{"compound": "Rb3(SeO4)F", "space_group": "No. 215", "method": "r2SCAN with spin–orbit coupling", "spin-orbit split-off energy [eV]": 0.003, "SOC-induced valence-band spin splitting [meV]": 0.00, "spin-orbit-induced spin splitting in the conduction band [meV]": 0.00}
{"compound": "Li2ZnGeSe4", "space_group": "Pc", "method": "r2SCAN with spin–orbit coupling", "spin-orbit split-off energy [eV]": 0.38, "SOC-induced valence-band spin splitting [meV]": 0.00, "coefficient α of the SOC-induced valence-band spin splitting [eV Å]": 0.10, "spin-orbit-induced spin splitting in the conduction band [meV]": 14}
{"compound": "BaCa2As2", "space_group": "No. 164", "method": "r2SCAN with spin–orbit coupling", "spin-orbit split-off energy [eV]": 0.22, "SOC-induced valence-band spin splitting [meV]": 0.00, "coefficient α of the SOC-induced valence-band spin splitting [eV Å]": 0.00, "spin-orbit-induced spin splitting in the conduction band [meV]": 0.00, "CB spin-splitting coefficient α [eV Å]": 0.00}
{"compound": "copper(I) dicyanamide", "space_group": "No. 63", "method": "r2SCAN with spin–orbit coupling", "spin-orbit split-off energy [eV]": 0.083, "SOC-induced valence-band spin splitting [meV]": 0.00, "coefficient α of the SOC-induced valence-band spin splitting [eV Å]": 0.00, "spin-orbit-induced spin splitting in the conduction band [meV]": 0.00, "CB spin-splitting coefficient α [eV Å]": 0.00}
{"compound": "CuInSiTe4", "space_group": "No. 82", "method": "r2SCAN with spin–orbit coupling", "spin-orbit split-off energy [eV]": 0.58, "SOC-induced valence-band spin splitting [meV]": 0.00, "coefficient α of the SOC-induced valence-band spin splitting [eV Å]": 0.07, "spin-orbit-induced spin splitting in the conduction band [meV]": 5}
{"compound": "BaLuAgSe2S", "space_group": "No. 63", "method": "r2SCAN with spin–orbit coupling", "spin-orbit split-off energy [eV]": 0.22, "SOC-induced valence-band spin splitting [meV]": 0.00, "coefficient α of the SOC-induced valence-band spin splitting [eV Å]": 0.00, "spin-orbit-induced spin splitting in the conduction band [meV]": 0.00, "CB spin-splitting coefficient α [eV Å]": 0.00}
{"compound": "LiTlSe2", "space_group": "No. 122", "method": "r2SCAN with spin–orbit coupling", "spin-orbit split-off energy [eV]": 0.38, "SOC-induced valence-band spin splitting [meV]": 0.00, "coefficient α of the SOC-induced valence-band spin splitting [eV Å]": 0.06, "spin-orbit-induced spin splitting in the conduction band [meV]": 0.00, "CB spin-splitting coefficient α [eV Å]": 0.10}
{"compound": "Na2LiF3", "space_group": "Immm", "method": "r2SCAN with spin–orbit coupling", "spin-orbit split-off energy [eV]": 0.059, "SOC-induced valence-band spin splitting [meV]": 0.00, "coefficient α of the SOC-induced valence-band spin splitting [eV Å]": 0.00, "spin-orbit-induced spin splitting in the conduction band [meV]": 0.00, "CB spin-splitting coefficient α [eV Å]": 0.00}
{"compound": "ordered CaSe0.8S0.2", "space_group": "No. 71", "method": "r2SCAN with spin–orbit coupling", "spin-orbit split-off energy [eV]": 0.36, "SOC-induced valence-band spin splitting [meV]": 0.00, "coefficient α of the SOC-induced valence-band spin splitting [eV Å]": 0.00, "spin-orbit-induced spin splitting in the conduction band [meV]": 0.00, "CB spin-splitting coefficient α [eV Å]": 0.00}
{"compound": "Ca3SeS2", "space_group": "No. 164", "method": "r2SCAN with spin–orbit coupling", "spin-orbit split-off energy [eV]": 0.25, "SOC-induced valence-band spin splitting [meV]": 0.00, "coefficient α of the SOC-induced valence-band spin splitting [eV Å]": 0.00, "spin-orbit-induced spin splitting in the conduction band [meV]": 0.00, "CB spin-splitting coefficient α [eV Å]": 0.00}
{"compound": "LiAlSi", "space_group": "No. 216", "method": "r2SCAN with spin–orbit coupling", "spin-orbit split-off energy [eV]": 0.037, "SOC-induced valence-band spin splitting [meV]": 0.00, "spin-orbit-induced spin splitting in the conduction band [meV]": 0.00}
{"compound": "CaLaAsTe", "space_group": "R3m", "method": "r2SCAN with spin–orbit coupling", "spin-orbit split-off energy [eV]": 0.50, "SOC-induced valence-band spin splitting [meV]": 0.00, "spin-orbit-induced spin splitting in the conduction band [meV]": 0.00, "CB spin-splitting coefficient α [eV Å]": 0.17}